| Crystal | Symmetry | Functional | Density of electronic states g(E) within roughly 0.2 eV on either side of the Fermi level [states/eV per atom] | Average v<sub>F</sub> [10⁵ m/s] |
|---|---|---|---|---|
| ordered Zr<sub>0.5</sub>Ti<sub>0.5</sub>C | R-3m | LDA | 0.154 | 5.450 |